Computed values

1. Co in Fm3̄m, no. 225, vacancy-trapped bromine, ferromagnetic, Br next to 12 Co: PBEsol on rescaled RPBE geometries (remark: not checked against measurements; the small cell strains the interstitial, raising its energy) ZPE-uncorrected E_bind(Br_i–vacancy) with attraction taken as positive 5.35 eV, Br–vacancy binding energy (relative to interstitial Br, positive for attraction, including RPBE zero-point energy) 5.38 eV